Simulation summary

Formula; Symmetry; System; Functional; Remark; Result
Si; -; Ge-Si pair (Ge_Si–Si_i), net spin 1 μB at charge +1 and 0 μB at charge 0, in a metastable form at charge 0; HISS + one-dimensional multiphonon theory with HSE06 coupling; "one charge is never the lowest (negative U); it has rearranged away from the named sites; the carrier changes its orbital on the way; one vibration describes it poorly; from an extrapolated curve; such values missed their lab check badly, and real capture can be far faster"; direct multiphonon capture cross-section at 300 K (hole capture at charge 0) 2e-16 cm²
4H-SiC; -; Ge-Mg pair (Ge_Si–Mg_Si), on the hexagonal site of Si and the quasi-cubic site of Si, net spin 1 μB at charge -1 and 0 μB at charge -2; HSE06 + one-dimensional multiphonon theory; "the pair isn't bound at some charges; from an extrapolated curve; other routes probably dominate; such values missed their lab check badly, and real capture can be far faster"; "direct multiphonon capture cross-section at 300 K (hole capture at charge -2) 2.8e-16 cm²; direct multiphonon capture cross-section at 150 K (hole capture at charge -2) 3.9e-16 cm²; direct multiphonon capture cross-section at 450 K (hole capture at charge -2) 3.5e-16 cm²; direct multiphonon capture coefficient at 300 K (hole capture at charge -2) 2.6e-09 cm³/s; activation energy of the capture cross-section near 300 K (hole capture at charge -2) 0.00 eV"
GaN; -; As-N pair (As_N–N_i), net spin 0 μB at charge +1 and 1 μB at charge 0, in a metastable form at charge +1; HISS + one-dimensional multiphonon theory with HSE06 coupling; "the pair isn't bound at some charges; other routes probably dominate; such values missed their lab check badly, and real capture can be far faster"; direct multiphonon capture cross-section at 300 K (hole capture at charge 0) 6.5e-22 cm²
tetragonal rutile SnO2; -; substitutional Co impurity at the Sn site, net spin 3 μB at charge 0 and 4 μB at charge -1, in a metastable form at charge 0; HISS + one-dimensional multiphonon theory with HSE06 coupling; "from an extrapolated curve; other routes probably dominate; such values missed their lab check badly, and real capture can be far faster"; direct multiphonon capture cross-section at 300 K (hole capture at charge -1) 9.2e-18 cm²
monoclinic ZrO2; P21/c; Pt on Zr's site, net spin 1 μB at charge -3 and 0 μB at charge -4, in a metastable form at charge -4; HISS + one-dimensional multiphonon theory with HSE06 coupling; "one charge is never the lowest (negative U); it has rearranged away from the named sites; a lower electronic state was found; the repulsion is overstated; such values missed their lab check badly, and real capture can be far faster"; direct multiphonon capture cross-section at 300 K (electron capture at charge -3) 1.5e-22 cm²
beta-Si3N4; P63/m; P on Si's site next to interstitial O, net spin 1 μB at charge 0 and 0 μB at charge -1; r²SCAN + one-dimensional multiphonon theory with HSE06 coupling; "it has rearranged away from the named sites; from an extrapolated curve; other routes probably dominate; near or past the s-wave limit, so it only shows fast capture; such values missed their lab check badly, and real capture can be far faster"; direct multiphonon capture cross-section at 300 K (hole capture at charge -1) 8.5e-14 cm²
ZnGaInO4; P2/m; Sn-vacancy pair (Sn_Ga–Vac_Ga), with its cations ordered, net spin 1 μB at charge -1 and 0 μB at charge -2; DD-r²SCAN + one-dimensional multiphonon theory with HSE06 coupling; "one charge is never the lowest (negative U); such values missed their lab check badly, and real capture can be far faster"; direct multiphonon capture cross-section at 300 K (electron capture at charge -1) 2.7e-19 cm²
beta-Ga2O3; C2/m; vacancy of Ga next to interstitial H, on the Ga site with 4 O neighbours at a mean 1.84 Å, net spin 1 μB at charge +1 and 2 μB at charge 0, in a metastable form at charge +1; DD-r²SCAN + one-dimensional multiphonon theory with HSE06 coupling; "may be a broken-symmetry spin state; one charge is never the lowest (negative U); the spin is unsure; the host also self-traps holes; from an extrapolated curve; other routes probably dominate; such values missed their lab check badly, and real capture can be far faster"; direct multiphonon capture cross-section at 300 K (hole capture at charge 0) 5e-18 cm²